{"formula": "orthorhombic WIrCoNi", "sg": "Pmmm", "xc": "DFT-PBEsol", "near-Fermi-level density of states (DOS, window half-width ≈ 0.2 eV) [states/eV per atom]": 0.728, "average band velocity magnitude at E_F [10⁵ m/s]": 2.547}